formula & space group & method & remark & result \\
\hline
Y$_4$Ni$_2$Ge$_4$Bi & C2/m, No. 12 & r2SCAN & - & atomic volume 20.4 Å3/atom \\
C$_6$H$_{16}$N$_2$O$_6$ & P2$_1$, No. 4 & r2SCAN+rVV10 & - & average volume of carbon atoms by Bader partitioning 6.7 Å^3; average volume of hydrogen atoms by Bader partitioning 4.2 Å^3; average volume of oxygen atoms by Bader partitioning 17.2 Å^3; average volume of nitrogen atoms by Bader partitioning 11.8 Å^3 \\
BaFeF$_4$ & Cmc2$_1$, No. 36 & r2SCAN+U & - & second-order elastic constant C$_{11}$ 144 GPa; second-order elastic constant C$_{12}$ 40.5 GPa; second-order elastic constant C$_{13}$ 54.3 GPa; second-order elastic constant C$_{22}$ 75.1 GPa; second-order elastic constant C$_{23}$ 39.9 GPa; second-order elastic constant C$_{33}$ 69.6 GPa \\
LaGaSe$_2$ & C2, No. 5 & r2SCAN+rVV10 & - & energy above the convex hull 51 meV atom⁻¹; E$_{coh}$ per atom 4.76 eV/atom; ρ 6.18 g/cm^3 \\
TaOCl$_2$ & C2/m, No. 12 & r2SCAN+rVV10 & - & zz component of the Ta electric-field-gradient tensor in its principal axis system -56.5 ×10²¹ V/m²; η of the EFG at Ta 0.18; size of the Ta NMR quadrupolar coupling C$_Q$ 4333 MHz; max. NQR freq. (Ta) 926 MHz; zz component of the O electric-field-gradient tensor in its principal axis system -1.46 ×10²¹ V/m²; η of the EFG at O 0.18 \\
LuRhSn & P-62m & r2SCAN & - & R at λ = 450 nm 46 %; R at λ = 550 nm 46 %; R at λ = 633 nm 41 %; R at λ = 650 nm 41 % \\
Ti5RuRh4 & P4/mmm & r2SCAN & metallic, and in good metals electrons carry most of the heat & Pugh's ductility index (B/G) 5.14; v$_l$ 5.57 km s⁻¹; v$_t$ 2.19 km s⁻¹; mean sound speed 2.48 km s⁻¹; Debye characteristic temperature 302 K; minimum lattice thermal conductivity 0.92 W m⁻¹ K⁻¹ \\
Mn$_2$Sb$_3$O$_5$I$_3$ & P$\bar{1}$, No. 2 & r2SCAN+U+rVV10 & - & average volume of manganese atoms by Bader partitioning 11.5 Å^3; average volume of antimony atoms by Bader partitioning 22.0 Å^3; average volume of oxygen atoms by Bader partitioning 13.7 Å^3; average volume of iodine atoms by Bader partitioning 46.3 Å^3 \\